First-principles data

Q: What does DD-RSH-CAM give for a Nb-for-Hf substitution (NbHf) in HfSnSi2O7 [C2, #5]?
A: The (+/0) donor level above the valence band is 2.16 eV, the (+/0) donor level below the conduction band is 3.03 eV, the (0/-) acceptor level above the valence band is 2.97 eV, the (0/-) acceptor level below the conduction band is 2.21 eV, the (-/2-) double acceptor level above the valence band is 4.02 eV and the (-/2-) double acceptor level below the conduction band is 1.16 eV.

Q: What does DD-RSH-CAM give for a F-for-O substitution (FO) in Bi2P4O13 [C2/c, #15] (site 8f at 0.11 0.49 0.39) (remark: further charges may be stable)?
A: The (+/0) donor level above the valence band is 5.60 eV, the (+/0) donor level below the conduction band is 2.60 eV, the (0/-) acceptor level above the valence band is 5.86 eV and the (0/-) acceptor level below the conduction band is 2.34 eV.